Computed values

When P substituting for S (5-fold site) in In3S4 (space group P-1) (1 in 20) is calculated with r²SCAN, the lattice parameter a is 3.841 Å, the unit-cell parameter b is 6.566 Å, the lattice parameter c is 7.200 Å, the average nearest-neighbor distance at the 5-coordinate dopant site is 2.680 Å and the relative change in volume per atom is -0.654 %.
When niobium incorporated on the titanium sublattice in P-Ti3AlC (1 in 24) is calculated with r²SCAN, the lattice parameter a is 4.172 Å, the average nearest-neighbor distance at the 2-coordinate dopant site is 2.157 Å and the relative change in volume per atom is 0.379 %.
We ran r²SCAN on rhombohedral hafnium titanium nitride Hf5TiN6 (space group R32, #155) and found that its lattice parameter a is 5.391 Å and its lattice parameter c is 16.17 Å.
When Pb substituting for Tl in Pd2TlSe3 (space group P-3m1) (1 in 6) is calculated with r²SCAN, the lattice parameter a is 7.435 Å and the average nearest-neighbor distance at the 6-coordinate dopant site is 3.095 Å.
We ran r²SCAN on gallium incorporated on the silicon sublattice (site 2 of 2) in rhombohedral Ti2Si2MoC5 (space group R3m, #160) (1 in 8) and found that its lattice parameter a is 3.202 Å, its lattice parameter c is 40.70 Å, its average nearest-neighbor distance at the 4-coordinate dopant site is 2.056 Å and its relative change in volume per atom is 0.934 %.
When cobalt incorporated on the silicon sublattice in cubic Mg2SiO4 (dimagnesium silicate) (space group Fd-3m, #227) (1 in 8) is calculated with r²SCAN, the lattice parameter a is 8.094 Å, the average nearest-neighbor distance at the 4-coordinate dopant site is 1.806 Å and the relative change in volume per atom is 1.198 %.
We ran r²SCAN on Sb substituting for Sn (site 2 of 3) in Sn3Ge4Si3 (space group Imm2) (1 in 9) and found that its lattice parameter a is 4.159 Å, its unit-cell parameter b is 4.159 Å, its lattice parameter c is 29.53 Å, its average nearest-neighbor distance at the 4-coordinate dopant site is 2.634 Å and its relative change in volume per atom is 0.527 %.
When antimony incorporated on the phosphorus sublattice in orthorhombic Be2PN3 (space group Cmc2_1, #36) (1 in 6) is calculated with r²SCAN, the lattice parameter a is 8.559 Å, the unit-cell parameter b is 4.928 Å, the lattice parameter c is 4.633 Å, the average nearest-neighbor distance at the 4-coordinate dopant site is 1.931 Å and the relative change in volume per atom is 4.263 %.
We ran r2SCAN+D3(BJ) on monoclinic HfTaS2Se2 (space group P2/m, #10) and found that its lattice parameter a is 6.098 Å, its unit-cell parameter b is 3.537 Å, its lattice parameter c is 6.144 Å, its calculated density is 7.289 g/cm3, its ⟨dNN⟩ is 2.524 Å and its conventional-cell β is 91.14 °.
We ran r²SCAN on Ge substituting for Al in Sc2VAlO6 (space group R3) (1 in 4) and found that its lattice parameter a is 5.144 Å, its lattice parameter c is 13.63 Å, its average nearest-neighbor distance at the 6-coordinate dopant site is 1.910 Å and its relative change in volume per atom is 0.903 %.
We ran r²SCAN on Ca2Ga2Al5 (space group P4/mmm) and found that its lattice parameter a is 4.174 Å and its lattice parameter c is 10.19 Å.
When hexagonal Ag-Al compound Ag2Al (space group P-62m, #189) is calculated with r²SCAN, the lattice parameter a is 7.726 Å and the lattice parameter c is 2.863 Å.
We ran r²SCAN on tetragonal NaMgAsO4 (space group I-4, #82) and found that its lattice parameter a is 5.243 Å and its lattice parameter c is 7.700 Å.
We ran r²SCAN on triclinic Ta-Nb compound Ta10Nb3 (space group P-1, #2) and found that its lattice parameter a is 5.477 Å, its unit-cell parameter b is 5.490 Å, its lattice parameter c is 8.082 Å, its calculated density is 14.78 g/cm3, its ⟨dNN⟩ is 2.840 Å and its smallest interatomic separation is 2.819 Å.
We ran r²SCAN on a sheet of FeNb2S6 and found that its lattice parameter a is 3.307 Å, its unit-cell parameter b is 17.66 Å and its distance between the outermost atomic planes is 3.606 Å.
When selenium incorporated on the bromine sublattice (next to 1 Ca and 2 Pb) in a sheet of calcium lead bromide Ca2PbBr6 (1 in 18) is calculated with HSE, the lattice parameter a is 4.313 Å, the unit-cell parameter b is 22.65 Å, the distance between the outermost atomic planes is 3.270 Å, the average nearest-neighbor distance at the 3-coordinate dopant site is 2.936 Å and the per-atom area change ΔA/A0 is -0.755 %.